DFT results

Within r2SCAN, a ScWB4(041) slab [Pbam] is found to have a work function of 4.48 eV.
an Al2Ti3Si2O13(11-22) slab [P312] was studied in r2SCAN, where its surface energy equals 1.23 J/m2.
a NiCr2O7(100) slab [P-1] was studied in r2SCAN+U, where its surface energy equals 0.22 J/m2.
Within HSE06, monoclinic As2Se3 [P2_1/c] is found to have a calculated band gap of 2.00 eV. Experimentally, As2Se3 (P21/c) has an optical gap of 2.0 eV (monoclinic, single crystal, 10 K, direct-transition fit to absorption edge).
TiWSi4 [F222] was studied in r2SCAN, where its energy of formation equals -0.39 eV/atom.
Within r2SCAN, LiInS2 [R-3m] is found to have a net moment of 0.00 μB/atom.
Within r2SCAN, the (130) surface of V4MoC4 [I4/m] is found to have a surface energy of 1.93 J/m2.
Within r2SCAN, KFe2Al3Te2 [P2/c] is found to have a volume of 22.1 Å³/atom.
Within HSE06, BeCN2 [Cmc2_1] is found to have a calculated band gap of 2.04 eV.
Within HSE06+D3, Cu2ZnTiTe4 [P-42m] is found to have a calculated least direct gap of 1.40 eV and a density of 6.12 g/cm³.
Within r2SCAN, a LiFe2Ru6Al3(150) slab [Immm] is found to have a surface energy of 2.51 J/m2.
Within r2SCAN, NaAgGeS3 [Cc] is found to have a shear modulus of 10 GPa and a Young's modulus of 28 GPa.